Calculated properties

Formula & Symmetry & Theory & Computed band gap [eV] \\
\hline
ordered Al$_{0.5}$In$_{0.5}$P$_{0.5}$Sb$_{0.5}$ & Pm & PBE0 & 1.6 \\